[HSE06] PbZrO₄ [I4₁md, no. 109]: lowest zone-center optical phonon frequency (negative if imaginary) = 63.16 cm-1
[PET-OMat-S (machine-learned potential)] CdAgCuGeS₂Te₂ [C2, no. 5], keeping the CuAgCdSiS₂Te₂ lattice: lowest zone-center optical phonon frequency (negative if imaginary) = 20.41 cm-1
[r2SCAN] Ni₄W [I4/m, no. 87], -1% [100] uniaxial strain: lowest zone-center optical phonon frequency (negative if imaginary) = 179.8 cm-1
[PBEsol] Sc₂AsSe [R3̄m, no. 166]: lowest zone-center optical phonon frequency (negative if imaginary) = 161.6 cm-1, basal-plane ρ_e-ph at room temperature = 17.32 uOhm cm, phonon-limited resistivity along the c axis at room temperature = 20.13 uOhm cm, electron-phonon coupling strength λ = 0.287, electronic mean free path at room temperature = 8.114 nm
[PET-OMAD-S (machine-learned potential)] ordered Hf₀.₅Zr₀.₅B [Amm2, no. 38]: lowest zone-center optical phonon frequency (negative if imaginary) = 178.6 cm-1
[HSEsol] Zr₄Lu [I4/m, no. 87]: lowest zone-center optical phonon frequency (negative if imaginary) = 87.55 cm-1
[SevenNet-0 (machine-learned potential)] InTiSc₂O [P4/mmm, no. 123] (remark: doubtful: it relaxed to a cell whose proportions differ from the given one's by over 8%): lowest zone-center optical phonon frequency (negative if imaginary) = 88.36 cm-1
[MACE-MPA-0 (machine-learned potential)] SnBa₂OS₃ [Immm, no. 71]: lowest zone-center optical phonon frequency (negative if imaginary) = -40.35 cm-1